| compound | symmetry | system | functional | remark | result |
|---|---|---|---|---|---|
| anti-CdI2-type Ti2O | P-3m1 | - | r²SCAN+rVV10//rev-vdW-DF2 | not checked against measurements | ΔG_f(200 °C) from Ti(s) and O2(g, 1 bar), harmonic approximation -1.865 eV atom⁻¹; ΔG_f(300 °C) from Ti(s) and O2(g, 1 bar), harmonic approximation -1.829 eV atom⁻¹; ΔG_f(400 °C) from Ti(s) and O2(g, 1 bar), harmonic approximation -1.794 eV atom⁻¹ |
| zinc blende Al0.67Sc0.33N with Zn on 18.8% of the cation sites and compensating vacancies on 6.25% of the N sites | - | stress-free, one quasi-random Al23Sc16Zn9N45 cell | r²SCAN+rVV10 | not checked against measurements | cell length a 4.597 Å |
| clean Ge(001)-2x1 | - | reaction Te (adatom) + Ge (top layer) → Te (top layer) + Ge (adatom) (incorporation of an adatom), 2.56 nm² surface cell | r²SCAN+rVV10 | not checked against measurements | incorporation energy (negative if favourable) -0.11 eV |
| amorphous SiO2 with 4.1 OH per nm² | - | trimethylaluminium adsorbed, 1.45 nm² cell | HSE06-D3(BJ)//r²SCAN+rVV10 | not checked against measurements; one patch of a glass that a learned potential made; the slab has a lower form | energy of molecular adsorption, with negative values meaning bound -1.10 eV |
| a-HfO2 with a surface OH coverage of 6.7 per nm² | - | reaction MoO2Cl2 → MoO2Cl* + Cl*, 1.19 nm² supercell | HSE06-D3(BJ)//r²SCAN+rVV10 | not checked against measurements; one patch of a glass that a learned potential made; other bonds change too | reaction energy from the separated reactants to the adsorbed products -1.98 eV |
| first transition state in the aqueous cleavage of the Sn-O bond of Sn(CH3)(OH)2-OSn(OH)2CH3 (a cluster model of a tin-oxo resist) by F⁻ | - | 3 further explicit waters, etchant at 1 mol/L, a path on which the metal first binds the new group; at this point: Sn-F forms | B3LYP-D4/C-PCM | - | interatomic distance r(Sn-O) for the bond to the departing group 2.051 Å; magnitude of the imaginary frequency ν‡ 68 1/cm; internuclear distance of the nascent Sn–F bond 2.895 Å; entering group–reaction centre–leaving group angle 60 deg |
| isolated neutral Ta–Au atom pair | - | lowest electronic state found, relative to the separated-atom limit | scalar-relativistic Hartree-Fock | not checked against measurements; lacks spin-orbit coupling, which matters here | interatomic potential energy U(r) at r = 1.8 Å 8.900 eV; interatomic potential energy U(r) at r = 2 Å 3.112 eV; interatomic potential energy U(r) at r = 2.2 Å 0.437 eV |
| vitreous InGaZnO4 | - | one H2O molecule, min.-energy site, 1 cell, d(center–nearest atom) = 2.05 Å in pristine glass, min. contact d(H···O) = 1.31 Å | r²SCAN on r²SCAN+rVV10 geometries | not checked against measurements; a learned potential made the glass; bonds of the glass change; for the intact gas, which may also react with the glass | energy of solution from the gas phase (negative if energetically favourable) -0.16 eV |
| isolated neutral Cl–Nb atom pair | - | for the lowest-energy unrestricted determinant found | scalar-relativistic Hartree-Fock | unlike r2SCAN's | N_α − N_β at R = 1.4 Å 2; N_α − N_β at R = 1.5 Å 2; N_α − N_β at R = 1.6 Å 4 |
| the reaction Co(tmeda)Cl2* + Al(CH3)3* → Co(tmeda)Cl* + Al(CH3)3Cl* on Al/Co-terminated CoAl(110) | - | tmeda: tetramethylethylenediamine | rev-vdW-DF2 | this method puts whole depositions too far uphill | ΔE_rxn (species adsorbed separately) -0.27 eV |
| bare C54 TiSi2(001) surface | - | reaction MoO2Cl2 → MoOCl2* + O* at a full inhibitor layer of ethanol (bound by EtOH → C2H5O* + H*; 5.1 per nm²), at a gas pressure of 10 Pa, in a 1.57 nm² simulation cell | transition-state theory on r²SCAN+rVV10 | not checked against measurements; from a constrained structure, not a true saddle; the inhibitors move aside, over an unknown barrier; the product can fall back, so it assumes a further step that takes 1 s; the slab has a lower form; the top may be a constrained point on the way into the layer; with estimated vibrations | log10 of the net turnover frequency in s⁻¹ at 250 °C, neglecting competing reactions 1.0; log10 of the net turnover frequency in s⁻¹ at 400 °C, neglecting competing reactions 0.5; log10 of the net turnover frequency in s⁻¹ at 550 °C, neglecting competing reactions -1.5 |
| a shorted capacitor of wurtzite GaN (0001) between Zr-ended ZrN(111) electrodes | - | 8 cation planes thick, rock-salt ZrN strained to fit the film, abrupt single-domain model | PBEsol on r²SCAN+rVV10 geometries | the same calculation in HSE06 missed its lab check; carriers spilled into the film in r2SCAN+rVV10, so barriers and fields reflect a pinned band edge, not the interface; in GaN, electron barriers came out too high and hole barriers too low | electron barrier Φ_e at the interface with negative bound polarization charge -0.94 eV; electron barrier height for polarization directed toward the interface 0.54 eV; φ_Bp at the interface where P points from the electrode into the film 2.81 eV; hole barrier Φ_h at the interface with positive bound polarization charge 1.33 eV |
| gaseous SnCl(NHMe2) | - | name: chloro(dimethylamine)tin | ωB97M-V//ωB97X-D3(BJ) | not checked against measurements | electron affinity (adiabatic, anion in loosely held pieces) 0.72 eV |
| isolated neutral Mo–Ba atom pair | - | for the lowest-energy unrestricted determinant found | scalar-relativistic MP2 | less sure, as one determinant describes the pair poorly; unlike r2SCAN's | N_α − N_β at R = 2.2 Å 2 |
| gas-phase dissociative electron attachment e⁻ + SnH3(NMe2) → SnH3⁻ + NMe2 | - | - | r²SCAN-D4//ωB97X-D3(BJ) | not checked against measurements | thermodynamic threshold (T = 0 K) 0.41 eV |
| Σ51 (117)[1-10] symmetric tilt grain boundary in diamond-cubic Ge | - | - | PBEsol | not checked against measurements; may depend on the cell's size | grain boundary energy 0.435 J m-2 |
| clean Rh(111) | - | etch step SF6(g) → 3 F (each on 1 Rh) + SF3 (near the surface, with no covalent bond to it), where the SF3 is held as a cation (SF6 breaking its S-F bond), 0.99 nm² surface cell | r²SCAN+rVV10 | r2SCAN+rVV10's magnetism here may be an artefact | TS Bader partial charge on the reacting Rh atom 0.07 e; TS Bader partial charge on the reacting S atom 3.23 e; TS Bader partial charge on the reacting F atom -0.59 e |
| wurtzite Al0.67Sc0.33N with Y on 16.7% of the cation sites | - | (0001) film at +2% biaxial strain, one quasi-random Al24Sc16Y8N48 cell | LDA | not checked against measurements | cell length a 3.460 Å; lattice parameter c 4.704 Å |
| isolated neutral Mo–Rh atom pair | - | interaction energy as a fraction of the bare internuclear repulsion, lowest state identified | scalar-relativistic r²SCAN | not checked against measurements | V(r)/[Z₁Z₂e²/(4πε₀r)] at a separation of 0.7 Å 0.0236; V(r)/[Z₁Z₂e²/(4πε₀r)] at a separation of 0.8 Å 0.0157; V(r)/[Z₁Z₂e²/(4πε₀r)] at a separation of 0.9 Å 0.0103; V(r)/[Z₁Z₂e²/(4πε₀r)] at a separation of 1 Å 0.00681; V(r)/[Z₁Z₂e²/(4πε₀r)] at a separation of 1.1 Å 0.00448; V(r)/[Z₁Z₂e²/(4πε₀r)] at a separation of 1.2 Å 0.00291 |
| bromellite (BeO) | - | migration of the C interstitial, path: the lowest for long-range travel, charge -2 | r2SCAN | a rival form or path lies close; it may have changed its form; not checked against measurements | hopping barrier for (001) biaxial strain of +2% 1.210 eV |
| reaction 3 MoCl4(g) + SiHCl3(g) + 7 H2(g) → Mo3Si(s) + 15 HCl(g) | - | - | rev-vdW-DF2 | this method missed its lab check, putting depositions too far uphill | electronic energy of reaction 2.38 eV; free energy change of the reaction at 200 °C, 1 bar of each gas 0.02 eV; free energy change of the reaction at 300 °C, 1 bar of each gas -0.48 eV; free energy change of the reaction at 400 °C, 1 bar of each gas -0.98 eV |
| amorphous WO3 with 4.1 OH per nm² (a model of tungsten's native oxide) | - | bis(cyclopentadienyl)dimethylhafnium adsorbed, 1.46 nm² cell | transition-state theory on optB88-vdW//r²SCAN+rVV10 | not checked against measurements; one patch of a glass that a learned potential made | Arrhenius parameter E_a of molecular desorption at 250 °C 0.99 eV; log10 of the rate coefficient for molecular desorption in s⁻¹ at 150 °C 6.0; log10 of the rate coefficient for molecular desorption in s⁻¹ at 250 °C 8.3; log10 of the rate coefficient for molecular desorption in s⁻¹ at 350 °C 9.8; log10 of the rate coefficient for molecular desorption in s⁻¹ at 450 °C 10.8 |
| an isolated pair of neutral Sr and W atoms | - | lowest electronic state found, spin-unrestricted | scalar-relativistic r²SCAN | - | N_α − N_β at R = 1.4 Å 2; N_α − N_β at R = 2 Å 4; N_α − N_β at R = 2.2 Å 4; N_α − N_β at R = 2.6 Å 6; N_α − N_β at R = 2.8 Å 6 |
| perovskite BaTiO3 with 1 Ti for Ba and 1 Ba vacancy in 8 formula units | - | lowest arrangement found, stress-free | r²SCAN+rVV10 | not checked against measurements | energy relative to 0.75 perovskite BaTiO3 + 0.375 rutile TiO2 410.5 meV per formula unit |
| substitutional nitrogen impurity (N_O) in amorphous In-Ga-Zn-O of composition In:Ga:Zn = 1:1:2 | - | charge +1, as N bonded to an O, with O bonded to Ga at 1.92 Å, In at 2.11 Å, and N bonded to Zn at 1.98 Å, In at 2.09 Å, In at 2.23 Å | r2SCAN | a learned potential made the glass | O–N bond distance 1.510 Å; highest local vibrational mode frequency of the defect (harmonic, frozen host) 790 1/cm; atoms-in-molecules (AIM) charge on that oxygen atom -0.93 e; atoms-in-molecules (AIM) charge on that nitrogen atom -0.81 e |
| a-HfO2/a-Al2O3 stack | - | O atom (bonded to 3 Hf at 2.03 to 2.24 Å; 1.8 Å from the defect's centre; 2.5 Å into the amorphous HfO2 from the interface) at an O vacancy (charge +1; spin moment 1 μB; 4.1 Å into the amorphous HfO2 from the interface) in a stack | HSE06 ΔSCF | atoms' shifts narrowly missed their lab check; one small model of the interface; the mean of any spin-split line; includes a wider rearrangement of the stack | O 1s BE shift (reference: mean peak position inside the amorphous HfO2, defect absent) 0.65 eV |
| the Σ73 (1 1 12)[1-10] symmetric tilt grain boundary in bcc W | - | - | r2SCAN | this method missed its lab check; may depend on the cell's size | grain boundary energy 2.131 J m-2; excess volume per unit area 0.22 Å |
| polar dissociation of an isolated AlCl(OH2) molecule to Al(OH2)⁺ and Cl⁻ by electron impact | - | - | PBE0-D3(BJ)//ωB97X-D3(BJ) | not checked against measurements | thermodynamic threshold (T = 0 K) 6.74 eV |
| Si dangling bond with three Si back-bonds near the SiO2/Si0.75Ge0.25(001) interface, the Si0.75Ge0.25 strained to Si | - | 0.8 Å into the Si0.75Ge0.25 from interface 2, total charge +1, reaction: Si-H + H in a bond of the channel → bare Si + H2 | r²SCAN + harmonic transition-state theory | one path at one site in one model; the reactants have a lower arrangement; only H's modes are counted; no tunnelling; the same calculation in HSE06 missed its lab check | factor by which the forward reaction is faster with hydrogen than with deuterium at 125 °C 2.0; factor by which the forward reaction is faster with hydrogen than with deuterium at 400 °C 1.7 |
| Zn-site-doped ZnO (P63mc, [La]/([La]+[Zn]) = 2.78%, N_La = 1.2×10²¹ cm⁻³) | - | periodic charge-neutral doping, pristine r2SCAN lattice constants, SOC not included | LAK on r²SCAN geometries | not checked against measurements | electron Fermi energy (E_F − E_c) from the unperturbed host band structure at the same carrier concentration 1.181 eV; Fermi-level density of states N(E_F) for the same number of electrons in rigid host bands 2e+21 per eV per cm³ |
| dissociation of adsorbed Co(PF3) into adsorbed Co and adsorbed PF3 on the Si-terminated CoSi2(111) surface | - | - | harmonic transition-state theory on rev-vdW-DF2 | this method missed its lab check on barriers; the barrier may be too low, as DFT didn't follow the whole path | log10 of the forward rate constant in s⁻¹ at 200 °C -5.0; log10 of the forward rate constant in s⁻¹ at 300 °C -1.8; log10 of the forward rate constant in s⁻¹ at 400 °C 0.4; log10 of the backward rate constant in site⁻¹ s⁻¹ at 300 °C and unit coverages 3.3 |
| a-Al2O3 (7.2 OH/nm²) after the reaction O-H* + Ru(EtCp)2 → O-Ru(EtCp)* + EtCpH | - | reaction Ru(EtCp)* + H2 → RuH(EtCp)* + H* (with that H on an atom that held the fragment), at a gas pressure of 10 Pa, in a 1.11 nm² simulation cell | transition-state theory on optB88-vdW//r²SCAN+rVV10 | not checked against measurements; one patch of a glass that a learned potential made; the slab has a lower form | base-10 logarithm of the reverse rate coefficient in s⁻¹ at 250 °C 10.0 |